DFT results

## trigonal Cs3PrSb2O6 (P-3m1, no. 164)
r²SCAN+rVV10 results
density: 5.35 g/cm³
E_hull (compound itself excluded from the hull): -38 meV/atom

## rhombohedral ZrNb7 (R-3m, no. 166)
r2SCAN results
density: 8.29 g/cm³
E_hull (compound itself excluded from the hull): 46 meV/atom
cohesive energy E_c: 6.29 eV/atom
DOS at E_F: 1.56 per eV per atom

## hexagonal ScNi5 (P6/mmm, no. 191)
r2SCAN results
density: 7.50 g/cm³
E_hull (compound itself excluded from the hull): 14 meV/atom
cohesive energy E_c: 4.81 eV/atom
DOS at E_F: 0.71 per eV per atom

## monoclinic V12O29 (C2/m, no. 12)
r²SCAN+U results
density: 3.58 g/cm³
E_hull (compound itself excluded from the hull): 31 meV/atom
DOS at E_F: 0.08 per eV per atom

## rock-salt SnSe (Fm-3m)
r²SCAN+rVV10 results
density: 6.12 g/cm³
E_hull (compound itself excluded from the hull): 38 meV/atom
cohesive energy E_c: 3.50 eV/atom
DOS at E_F: 0.01 per eV per atom
observed: SnSe (Pnma): cohesive energy 619 kJ/mol (heats of formation); SnSe (orthorhombic, Pnma): density 6.18 g/cm³

## monoclinic Bi5Cu2O12 (C2/m, no. 12)
r2SCAN results
density: 8.91 g/cm³
E_hull (compound itself excluded from the hull): 84 meV/atom
cohesive energy E_c: 3.76 eV/atom
DOS at E_F: 0.22 per eV per atom

## orthorhombic Zr8Bi (Cmcm, no. 63)
r2SCAN results
density: 7.40 g/cm³
cohesive energy E_c: 5.40 eV/atom
DOS at E_F: 1.006 per eV per atom

## Gd2O3 (Ia-3)
r2SCAN results
density: 7.64 g/cm³
E_hull (compound itself excluded from the hull): -473 meV/atom
cohesive energy E_c: 7.03 eV/atom
observed: density 7.63 g/cm³

## rhombohedral LiMoN2 (R3m, no. 160)
r2SCAN results
density: 5.65 g/cm³
cohesive energy E_c: 4.82 eV/atom
DOS at E_F: 0.59 per eV per atom

## ZnMnFe4O8 (F-43m)
r²SCAN+U results
density: 5.12 g/cm³
E_hull (compound itself excluded from the hull): 0 meV/atom
observed: Mn0.5Zn0.5Fe2O4 (alloy, spinel, Fd-3m): density 5240.5 kg/m³ (powder, nanostructure, X-ray density, nanocrystalline, nominal composition, secondary Fe2O3 phase present, X-ray diffraction)

## orthorhombic Sc2Ni3Si4 (Cmce, no. 64)
r2SCAN results
density: 5.20 g/cm³
E_hull (compound itself excluded from the hull): 25 meV/atom
cohesive energy E_c: 5.29 eV/atom
DOS at E_F: 0.46 per eV per atom

## MnFe3Ge8 (P4/mmm)
r2SCAN results
density: 7.14 g/cm³
E_hull (compound itself excluded from the hull): 177 meV/atom
cohesive energy E_c: 3.90 eV/atom
DOS at E_F: 0.56 per eV per atom

## tetragonal Cu2GaBS4 (I-4, no. 82)
r²SCAN+rVV10 results
density: 4.34 g/cm³
E_hull (compound itself excluded from the hull): 9 meV/atom
cohesive energy E_c: 4.30 eV/atom

## monoclinic MnFe6Al3 (P2_1/m, no. 11)
r2SCAN results
density: 6.24 g/cm³
E_hull (compound itself excluded from the hull): 69 meV/atom
cohesive energy E_c: 4.35 eV/atom
DOS at E_F: 0.49 per eV per atom

## Sc7In3N2 (I4/mmm)
r2SCAN results
density: 4.89 g/cm³
E_hull (compound itself excluded from the hull): 62 meV/atom
cohesive energy E_c: 4.84 eV/atom
DOS at E_F: 0.18 per eV per atom

## hexagonal VRuSb (P6_3/mmc, no. 194), no spin
r2SCAN results
density: 9.59 g/cm³
cohesive energy E_c: 4.52 eV/atom
DOS at E_F: 1.153 per eV per atom